DFT results

## lead silicide (PbSi2) (Cm, monoclinic)
SCAN results
density of electronic states g(E) within roughly 0.4 eV on either side of the Fermi level: 0.193 states/eV per atom

## intermetallic La3Sn4 (Cmcm, orthorhombic), uniaxially strained by -2.25% along [010]
DFT (PBE) results
density of electronic states g(E) within roughly 0.4 eV on either side of the Fermi level: 0.534 states/eV per atom
strain-induced change in total energy: 4.159 meV per atom
stress along the uniaxial loading direction (positive for tension): -1.861 GPa

## Hf2VRh (I41/amd)
RPBE results
density of electronic states g(E) within roughly 0.4 eV on either side of the Fermi level: 1.026 states/eV per atom

## VO2 (vanadium dioxide) (I4/mmm, tetragonal)
DFT (PBEsol) results
density of electronic states g(E) within roughly 0.4 eV on either side of the Fermi level: 0.433 states/eV per atom
spin polarization near the Fermi level: 59.04 %
maximum local spin moment: 0.994 μB

## alpha-pentatantalum trisilicide
DFT (LDA) results
density of electronic states g(E) within roughly 0.4 eV on either side of the Fermi level: 0.377 states/eV per atom

## TiF3 (R-3c), on the lattice of InF3
DFT (PBEsol) results
density of electronic states g(E) within roughly 0.4 eV on either side of the Fermi level: 0.536 states/eV per atom
spin polarization near the Fermi level: 93.02 %
maximum local spin moment: 0.713 μB

## niobium molybdenum selenide (NbMo3Se8) (Pmm2, orthorhombic)
GFN1-xTB (tight binding) results
remark: doubtful: it relaxed to a cell whose proportions differ from the given one's by over 8%
density of electronic states g(E) within roughly 0.4 eV on either side of the Fermi level: 0.319 states/eV per atom
isotropic shear modulus μ (Hill approximation): 20.76 GPa
VRH Young's modulus: 54.20 GPa
polycrystalline Poisson's ratio ν (Hill average): 0.306

## hafnium zirconium nitride (Hf5Zr2N7) (C2/m, monoclinic), external pressure of 9 GPa
DFT (r2SCAN) results
density of electronic states g(E) within roughly 0.4 eV on either side of the Fermi level: 0.280 states/eV per atom

## Zn6B2C3O3 (Pmm2, orthorhombic), external pressure of 12 GPa
DFT (PBE) results
density of electronic states g(E) within roughly 0.4 eV on either side of the Fermi level: 0.196 states/eV per atom

## niobium titanium vanadium oxide (Nb2TiVO8) (C2/m, monoclinic)
DFT (PBEsol) results
density of electronic states g(E) within roughly 0.4 eV on either side of the Fermi level: 0.469 states/eV per atom
spin polarization near the Fermi level: 52.84 %
maximum local spin moment: 1.649 μB

## TiSn3S4Te4 (C2/m), +1.8% shear strain between [100] and [010]
DFT (LDA) results
density of electronic states g(E) within roughly 0.4 eV on either side of the Fermi level: 0.445 states/eV per atom

## tantalum niobium carbide (TaNbC2) (Ama2, orthorhombic)
DFT (LDA) results
density of electronic states g(E) within roughly 0.4 eV on either side of the Fermi level: 0.759 states/eV per atom

## Zr10CrSb5 (I422), -1% uniaxial strain along [110]
revPBE results
density of electronic states g(E) within roughly 0.4 eV on either side of the Fermi level: 0.875 states/eV per atom
strain-induced change in total energy: 1.316 meV per atom
stress along the uniaxial loading direction (positive for tension): -1.876 GPa

## Co2BaAsPO8 (R3, rhombohedral), under biaxial strain of -3% in the (0001) plane
DFT (PBE) results
remark: doubtful
density of electronic states g(E) within roughly 0.4 eV on either side of the Fermi level: 0.293 states/eV per atom
spin polarization near the Fermi level: -99.18 %

## Ti7NiSi8 (Pm), +2.4% biaxial strain in the (001) plane
DFT (r2SCAN) results
density of electronic states g(E) within roughly 0.4 eV on either side of the Fermi level: 0.585 states/eV per atom
strain-induced change in total energy: 11.31 meV per atom
average in-plane stress (tensile positive): 5.030 GPa

## niobium tungsten sulfide (NbW3S8) (Pmm2, orthorhombic)
GFN1-xTB (tight binding) results
density of electronic states g(E) within roughly 0.4 eV on either side of the Fermi level: 0.310 states/eV per atom

## GeSi9C2 (P3m1, trigonal), under biaxial strain of +0.75% in the (0001) plane
GFN1-xTB (tight binding) results
density of electronic states g(E) within roughly 0.4 eV on either side of the Fermi level: 0.068 states/eV per atom
strain-induced change in total energy: 1.111 meV per atom
average in-plane stress (tensile positive): 1.322 GPa

## vanadium zirconium titanium silicide (VZr4Ti3Si8) (Pm, monoclinic)
DFT (PBE) results
density of electronic states g(E) within roughly 0.4 eV on either side of the Fermi level: 0.453 states/eV per atom

## W4GeSi7 (Pm, monoclinic), under biaxial strain of +1.6% in the (001) plane
DFT (PBEsol) results
density of electronic states g(E) within roughly 0.4 eV on either side of the Fermi level: 0.163 states/eV per atom

## SnW3Se6Te2 (P-6m2, hexagonal)
rev-vdW-DF2 results
density of electronic states g(E) within roughly 0.4 eV on either side of the Fermi level: 0.253 states/eV per atom

## platinum iridium silicide (Pt3IrSi4) (Cm, monoclinic)
DFT (r2SCAN) results
density of electronic states g(E) within roughly 0.4 eV on either side of the Fermi level: 0.214 states/eV per atom

## niobium tungsten telluride (NbWTe4) (Pmn2_1, orthorhombic), under biaxial strain of +2.4% in the (100) plane
PBE+D3(BJ) results
density of electronic states g(E) within roughly 0.4 eV on either side of the Fermi level: 0.402 states/eV per atom
average in-plane stress (tensile positive): 2.463 GPa

## Al6N5As (Cm, monoclinic)
revTPSS results
density of electronic states g(E) within roughly 0.4 eV on either side of the Fermi level: 0.017 states/eV per atom

## Sn (tin) (Immm, orthorhombic)
PW91 results
density of electronic states g(E) within roughly 0.4 eV on either side of the Fermi level: 0.560 states/eV per atom